r²SCAN+rVV10 run on monolayer of SnS-type Ge2STe whose upper sublayer holds Ge and S and whose lower sublayer holds Ge and Te, geometry optimization started from a polar phase (remark: not checked against measurements; another form is lower than the polar one) finished: lattice constant along the armchair direction = 4.556 Å, lattice period along the zigzag axis = 3.893 Å, thickness d (outermost atomic plane to outermost atomic plane) = 2.66 Å, metal off-centring along the armchair axis = 0.535 Å, electrostatic potential step ΔV (upper minus lower vacuum) = -0.071 V